* hexagonal AlLa2O6Y in P-6m2, no. 187, using the La2ScAlO6 cell parameters: DFT-r2SCAN (remark: doubtful) hole effective mass (harmonic mean over directions) 2.169 m0